Calculated properties

formula; symmetry; functional; result
Mg-Ag-Sn compound Mg5Ag4Sn; P4/mmm; r2SCAN meta-GGA; "absorption cross section per unit volume of a small sphere in water from 400 to 700 nm 12 μm²/μm³; absorption cross section per unit volume of a small sphere in water from 700 to 1350 nm 1.8 μm²/μm³"
iron ruthenium oxide FeRu2O6; P42/mnm; r²SCAN+U; "real part of the dielectric function at 633 nm 7.5; Im(ε) at 633 nm 9.4"